At the r2SCAN meta-GGA level, TaScMg$_{2}$O$_{6}$ (R3) (+1.5% biaxial strain in the (0001) plane) shows a lattice parameter a of 5.279 Å, a cell length c of 13.90 Å, a volumetric mass density of 5.501 g/cm^3, a mean NN distance of 2.010 Å, a minimum first-shell distance around Ta of 1.943 Å and a maximum first-shell Ta–neighbour separation r$_{max}$ of 2.070 Å. At the r2SCAN meta-GGA level, NiAs-type PtSn (P63/mmc) (+1.5% biaxial strain in the (0001) plane) shows a lattice parameter a of 4.198 Å, a cell length c of 5.433 Å, a volumetric mass density of 12.57 g/cm^3, a mean NN distance of 2.747 Å, a minimum first-shell distance around Pt of 2.717 Å and a maximum first-shell Pt–neighbour separation r$_{max}$ of 2.778 Å. In experiments on unstrained PtSn (niggliite, P63/mmc), a = 4.111, c = 5.446 Å. In experiments on unstrained PtSn (niggliite, nickeline group, P63/mmc), the density is 13.18 g/cm³. According to DFT (PBEsol), TaW3N4 (Amm2) has a lattice parameter a of 2.864 Å, a unit-cell parameter b of 5.741 Å, a cell length c of 9.919 Å, a volumetric mass density of 16.05 g/cm^3 and a mean NN distance of 2.182 Å. At the r2SCAN meta-GGA level, Sn$_{2}$Ge$_{3}$C (P3m1) shows a lattice parameter a of 3.966 Å, a cell length c of 9.888 Å, a volumetric mass density of 5.761 g/cm^3, a mean NN distance of 2.296 Å, a minimum first-shell distance around Ge of 1.998 Å and a maximum first-shell Ge–neighbour separation r$_{max}$ of 2.549 Å.